Calculated properties

r2SCAN meta-GGA gives Na8Ir(HF2)F10 in C2/m a highest vibration at Γ, without the longitudinal shift of 1329 cm⁻¹, a frequency of the strongest infrared line of 1024 cm⁻¹, a share of the strongest infrared line in the strength of all of 56 %, a strength of the strongest infrared line of 5773 km/mol per formula unit and a strength per volume of all the infrared lines of 36.38 km/mol per Å³.